DFT results

Bi2 Ni1 Rh1 [P-3m1, No. 164] | r²SCAN (remark: metallic, and in good metals electrons carry most of the heat) | bulk/shear modulus ratio: 2.66 | longitudinal sound velocity: 3.76 km/s | transverse elastic wave velocity vt: 1.88 km/s | average sound speed v_avg: 2.11 km/s | Debye temperature: 231 K | minimal lattice thermal conductivity (k_min): 0.56 W/m-K